First-principles data

When an In<sub>Ga</sub> center (site 1 of 3) in Sr<sub>2</sub>Au<sub>3</sub>Ga<sub>4</sub>Sb [C222, #21] (1/12 substitution) is calculated with MS-PBEl, the D(E) averaged from about 0.4 eV below to about 0.4 eV above E<sub>F</sub> is 0.374 states/eV per atom.

We ran DFT-r2SCAN on the (100) face of LaPt<sub>3</sub>Sb [I4mm, #107] (12.5-Å-thick slab) and found that its surface energy per unit area is 1.04 J m⁻².